Crystal  Space group  System  Method  Remark  Result
I2 stacking fault on (0001) in a random wurtzite Zn0.917Mg0.083O alloy  -  without segregation  DFT (r2SCAN)  -  dilation normal to the fault plane 0.028 Å
ZnSe  F-43m  intrinsic stacking fault on (111), under 3% compressive strain along the plane's normal, counting the work against that constant stress  DFT (r2SCAN)  -  expansion normal to the fault plane 0.033 Å; −eΔφ across the fault, going toward the cation face (φ = electrostatic potential) 0.017 eV
InAs  #186  T2-type planar fault (I3) lying on (0001)  DFT (r2SCAN)  -  expansion normal to the fault plane -0.025 Å; −eΔφ across the fault, going toward the cation face (φ = electrostatic potential) -0.025 eV
(111) planar fault of intrinsic type in a random face-centered cubic Cu$_{0.917}$Pt$_{0.083}$ alloy  -  without segregation  DFT (r2SCAN)  rough  dilation normal to the fault plane 0.02 Å